r2SCAN predicts that Mn<sub>5</sub>MoV<sub>4</sub> [P4/mmm, no. 123] has a magnetic moment of 0.26 μ_B/atom.